Within r2SCAN, PRuSc (space group P-62m) ((0001) biaxial strain, ε = +2%) is found to have an electronic density of states near the Fermi level (within about 0.2 eV) of 0.313 states/eV per atom. Li2CuGe (space group F-43m) (on the lattice of Li2AuGe) was studied in PBE, where its electronic density of states near the Fermi level (within about 0.2 eV) equals 0.301 states/eV per atom, its average electron speed at the Fermi level equals 8.506 10⁵ m/s, its directionally averaged bare plasma frequency equals 6.224 eV and its product of resistivity and electron mean free path, averaged over directions equals 11.20 10⁻¹⁶ Ω m². Within LDA, FeGe2Mn5 (space group Amm2) is found to have an electronic density of states near the Fermi level (within about 0.2 eV) of 1.294 states/eV per atom, a spin polarization near EF of 1.46 % and a highest spin magnetic moment among all atomic sites of 2.422 Bohr magnetons. CuTi (space group P-6m2) ((0001) biaxial strain, ε = -1.6%) was studied in LDA, where its electronic density of states near the Fermi level (within about 0.2 eV) equals 0.891 states/eV per atom and its average electron speed at the Fermi level equals 3.366 10⁵ m/s.